Simulation summary

[r2SCAN] ScIn2 (Cmmm, no. 65): theoretical band gap = 0.00 eV
[HSE06] AIS (R3m, no. 160): theoretical band gap = 1.50 eV [expt.: AgInS2 (chalcopyrite, I-42d): band gap = 1.9 eV (298 K, low-temperature form)]
[r2SCAN] BaTiNb2O8 (C2/m, no. 12): theoretical band gap = 3.38 eV
[r2SCAN] Li2CdO2 (P-3m1, no. 164): theoretical band gap = 2.66 eV
[r2SCAN] MoPt2 (I4/mmm, no. 139): theoretical band gap = 0.00 eV
[HSE06] Sr2ClF3 (P-3m1, no. 164): theoretical band gap = 7.57 eV
[HSE06] calcium iodide (P-3m1, no. 164): theoretical band gap = 4.55 eV [expt.: band gap = 6.0 eV]
[HSE06] K2CeCu2Se4 (C2/m, no. 12): theoretical band gap = 1.09 eV
[r2SCAN] Pd2CuAu (P4/mmm, no. 123): theoretical band gap = 0.00 eV
[r2SCAN] NbFeAl (P-62m, no. 189): theoretical band gap = 0.00 eV
[HSE06] Na2Ru2O7 (C2/m, no. 12): theoretical band gap = 2.28 eV
[HSE06] Na2Fe(AsO4)(CO3) (P2_1/m, no. 11): theoretical band gap = 3.52 eV